According to DFT (r2SCAN), trigonal BaPdNpO6 [P-31c] has a distance to the next valence band of its spin of 0.00 eV and a distance to the valence top of the other spin of 0.11 eV.